Calculated properties

Crystal; Space group; System; Theory; Remark; κ_L at 200 K [W/m-K]; κ_L at 400 K [W/m-K]; κ_L at 600 K [W/m-K]
GaInO4Zn; R3m; gadolinium-on-gallium substitution (Gd_{Ga}), ordered structural model, uncharged defects at 1 × 10²⁶ m⁻³, orientation-averaged; HSE06 (partly with r2SCAN force constants) + T-matrix and Boltzmann transport; "the same calculation in r2SCAN missed its lab check; the real, disordered material conducts heat much less well"; 31.7; 14.5; 9.49
4H-CSi; P63mc; calcium-on-carbon substitution (Ca_{C}), 4H, h-site C, charge +3, 1 unpaired electron, Ca off-site, no free-carrier scattering, 1×10²⁰ cm⁻³, direction-averaged; HSE06 (partly with r2SCAN force constants) + T-matrix and Boltzmann transport; "the same calculation in r2SCAN missed its lab check on dopants that give free carriers; the defect's scattering is probably a little low; leaves out scattering by the defect's spin or reorientation; may not be converged in the phonon mesh; rough, as its electronic state depends on the k-points"; 177; 100; 75.9
corundum-type Ga2O3; -; lanthanum-on-gallium substitution (La_{Ga}), neutral charge state, relaxed off-site La, defect density 1e20 cm^-3, orientation-averaged; PBEsol (partly with r2SCAN force constants) + T-matrix and Boltzmann transport; "the same calculation in r2SCAN missed its lab check; the change in the bonds probably reaches beyond the atoms calculated"; 19.5; 9.44; 6.44
C; Fd-3m; Zn on C's site, neutral, 2 unpaired electrons, 1e20 defects/cm³; r2SCAN + T-matrix and Boltzmann transport; "this method missed its lab check; leaves out scattering by the defect's spin or reorientation; rough, as its spin state depends on the k-points"; 339; 332; 330